Simulation summary

Ta₂V₂Si₄AsP₃ (I4mm)
functional: HSE06
ΔHf: -0.62 eV/atom

Mn₃Si₂Te₆ (P3̄1c), neutral Te_{Si} center, supercell size: 44 atoms, reference: pure elements
functional: HSE06
remark: not the ground state; doubtful: it includes the strain energy of another functional's geometry
E_f: 1.71 eV

BaNiCu₂(112̄0) (R3̄m), slab thickness = 6.2 Å
functional: PBEsol
density of electronic states g(E) within roughly 0.2 eV on either side of the Fermi level: 0.707 states/eV per atom

AuCu14Al (Amm2)
functional: r²SCAN
density of electronic states g(E) within roughly 0.4 eV on either side of the Fermi level: 0.296 states/eV per atom

MoPd₄ (I4/m)
functional: PBEsol
density of electronic states g(E) within roughly 0.4 eV on either side of the Fermi level: 0.787 states/eV per atom

MgRhSb (F-43m), (110) surface, 13.1 Å film
functional: HSE06
density of electronic states g(E) within roughly 0.2 eV on either side of the Fermi level: 0.459 states/eV per atom

4Hb-TaSe₂, Fe_{Ta} center (site 2 of 2), 1/12 substitution
functional: r2SCAN+rVV10
density of electronic states g(E) within roughly 0.4 eV on either side of the Fermi level: 0.414 states/eV per atom

PdNi₅ (P6̄m2)
functional: EAM (force field)
bulk modulus B0: 150 GPa

L12 Ni₃Fe (Pm3̄m), Hf_{Fe} center, 1/8 substitution
functional: LDA
remark: doubtful: it includes the strain energy of another functional's geometry
substitution energy: -1.37 eV

BeHgS₂(110) (I4̄2d), slab thickness = 3.8 Å
functional: TASK
valence band maximum below the vacuum level: 6.71 eV

Ga3AlP2As2 (Cmm2), neutral Ga-on-As antisite, 32-atom cell
functional: r²SCAN
mean outward displacement of first-shell atoms from the defect site: 0.010 Å
greatest distance moved by any host atom: 0.128 Å

Sc₅Te₃ (P6₃/mcm)
functional: r²SCAN
density of electronic states g(E) within roughly 0.4 eV on either side of the Fermi level: 0.812 states/eV per atom

Ba6ZrS8 (Fm-3m), neutral S vacancy (6-fold site), 30-atom cell
functional: r²SCAN
remark: doubtful
total spin moment ms of the cell: 0.250 μ_B
max. atomic spin moment ms: 0.007 μ_B

BaCuGe₃ (I4mm), K_{Ba} center, 1/5 substitution
functional: PBEsol
remark: doubtful
substitution energy: 1.58 eV

TiNi₈(100) (I4/mmm), slab thickness = 11.1 Å
functional: r²SCAN
E_vac − EF: 4.57 eV

Y₅AuCu₄ (P4/mmm)
functional: MACE-MPA-0 (machine-learned potential)
ΔHf: -0.37 eV/atom

Y₂In₄O₉ (Cm)
functional: r²SCAN
ΔHf: -2.49 eV/atom

LiFeN(100) (Pmn2₁), slab thickness = 5.7 Å
functional: PBEsol
density of electronic states g(E) within roughly 0.2 eV on either side of the Fermi level: 0.406 states/eV per atom
spin polarisation near the Fermi level: -58.65 %
max. atomic spin moment ms: 2.172 μ_B

Ti₂FeIr₂CuAl₂ (P4̄m2), neutral Va_{Ti} center, supercell size: 32 atoms, reference: pure elements
functional: HSE06
remark: doubtful: it includes the strain energy of another functional's geometry
E_f: 3.73 eV

Mg₃Y₃Rh₂Zn (P6̄2m)
functional: SOGGA
remark: doubtful: it includes the strain energy of another functional's geometry
ΔHf: -0.44 eV/atom

InCu₃O₂ (Cmce)
functional: HSE06
remark: doubtful: it includes the strain energy of another functional's geometry
ΔHf: -0.46 eV/atom

Rh2Si (Pnma)
functional: r2SCAN+rVV10
ΔHf: -0.75 eV/atom

IrZn₂Ge(0001) (P6₃/mmc), slab thickness = 12.3 Å
functional: HISS
density of electronic states g(E) within roughly 0.2 eV on either side of the Fermi level: 0.156 states/eV per atom

Ir₄Al₂InSn₃ (Pm)
functional: HISS
computed band gap Eg: 0.00 eV